Simulation summary

When gaseous V(tBu)Cl3 (name: (tert-butyl)trichlorovanadium) is calculated with B2GP-PLYP-D3(BJ)//ωB97X-D3(BJ) (remark: not checked against measurements; spin-contaminated), the vertical EA is 2.75 eV, the EA (adiabatic, to the rearranged anion) is 3.42 eV and the vertical detachment energy of the rearranged negative ion is 3.99 eV.